interstitial H in amorphous In-Ga-Zn oxide (In:Ga:Zn = 3:1:2) | HSE06 (relaxed in HSE06) (remark: a learned potential made the glass; not checked against measurements; the RPA puts such levels lower in energy) | standard deviation over samples of the transition level (+1/-1, between each charge's most stable site, counting only the hydride at -1) 0.08 eV
V_O in a-In-Ga-Zn-O (In:Ga:Zn = 2:1:3) | r²SCAN (remark: a learned potential made the glass; not checked against measurements; the RPA puts such levels lower in energy; some of its traps are shallow in r2SCAN, and may ionise in a larger cell) | standard deviation over samples of the transition level (+2/0, between each charge's most stable site) 0.10 eV
an O vacancy in amorphous Ga-Zn oxide (Ga:Zn = 5:1) | HSE06 (remark: a learned potential made the glass; not checked against measurements; the RPA puts such levels lower in energy) | standard deviation over samples of the transition level (+2/0, between each charge's most stable site) 0.15 eV
H_i in a-In-Ga-Zn-O (In:Ga:Zn = 1:3:2) | HSE06 (relaxed in HSE06) (remark: a learned potential made the glass; not checked against measurements; the RPA puts such levels lower in energy; some of its traps are shallow in r2SCAN, and may ionise in a larger cell) | standard deviation over samples of the transition level (+1/-1, between each charge's most stable site) 0.19 eV
H_i in a-In-Ga-Zn-O (In:Ga:Zn = 3:1:1) | HSE06 (remark: a learned potential made the glass; not checked against measurements; the RPA puts such levels lower in energy) | standard deviation over samples of the transition level (+1/-1, between each charge's most stable site, counting only the hydride at -1) 0.10 eV
an O vacancy in amorphous In-Ga-Zn oxide (In:Ga:Zn = 2:1:2) | DD-PBE0 (remark: a learned potential made the glass; not checked against measurements) | standard deviation over samples of the transition level (+2/0, between each charge's most stable site) 0.12 eV
V_O in a-In-Ga-O (In:Ga = 1:2) | HSE06 (relaxed in HSE06) (remark: a learned potential made the glass; not checked against measurements; the RPA puts such levels lower in energy) | standard deviation over samples of the transition level (+2/0, between each charge's most stable site) 0.08 eV
V_O in a-In-Ga-Zn-O (In:Ga:Zn = 5:1:3) | r²SCAN (remark: a learned potential made the glass; not checked against measurements; the RPA puts such levels lower in energy; some of its traps are shallow in r2SCAN, and may ionise in a larger cell) | standard deviation over samples of the transition level (+2/0, between each charge's most stable site) 0.09 eV
H_i in a-In-Ga-Zn-O (In:Ga:Zn = 2:1:1) | HISS (remark: a learned potential made the glass; not checked against measurements) | standard deviation over samples of the transition level (+1/-1, between each charge's most stable site, counting only the hydride at -1) 0.13 eV
an O vacancy in amorphous InGaZnO4 | DD-PBE0 (remark: a learned potential made the glass; not checked against measurements) | standard deviation over samples of the transition level (+2/0, between each charge's most stable site) 0.07 eV
H_i in a-In-Ga-Zn-O (In:Ga:Zn = 1:4:1) | r²SCAN (remark: a learned potential made the glass; not checked against measurements; the RPA puts such levels lower in energy) | standard deviation over samples of the transition level (+1/-1, between each charge's most stable site, counting only the hydride at -1) 0.18 eV
H at an interstitial site in amorphous In-Zn oxide (In:Zn = 5:1 at. ratio) | r²SCAN (remark: a learned potential made the glass; not checked against measurements; the RPA puts such levels lower in energy) | standard deviation over samples of the transition level (+1/-1, between each charge's most stable site, counting only the hydride at -1) 0.07 eV
H_i in a-In-Ga-Zn-O (In:Ga:Zn = 2:3:1) | HISS (remark: a learned potential made the glass; not checked against measurements) | standard deviation over samples of the transition level (+1/-1, between each charge's most stable site, counting only the hydride at -1) 0.13 eV
H_i in a-In-Ga-Zn-O (In:Ga:Zn = 1:1:4) | HISS (remark: a learned potential made the glass; not checked against measurements; some of its traps are shallow in r2SCAN, and may ionise in a larger cell) | standard deviation over samples of the transition level (+1/-1, between each charge's most stable site) 0.35 eV
interstitial H in amorphous In-Ga-Zn oxide (In:Ga:Zn = 5:1:6) | HISS (remark: a learned potential made the glass; not checked against measurements) | standard deviation over samples of the transition level (+1/-1, between each charge's most stable site, counting only the hydride at -1) 0.12 eV
V_O in a-In-Zn-O (In:Zn = 1:5) | HISS (remark: a learned potential made the glass; not checked against measurements; some of its traps are shallow in r2SCAN, and may ionise in a larger cell) | standard deviation over samples of the transition level (+2/0, between each charge's most stable site) 0.21 eV